Ta2NbP3 (10-10) surface in R32, thickness t = 6.6 Å
functional: r²SCAN+SOC
remark: doubtful: it includes the strain energy of another functional's geometry
surface energy γ: 2.6 J/m2

Ga6Al2P3As5 in Pm, neutral Ga-on-Al antisite (site 1 of 2), 32-atom cell, from the pure elements
functional: PBEsol+D3
remark: doubtful: it includes the strain energy of another functional's geometry
formation energy E_f: 0.2 eV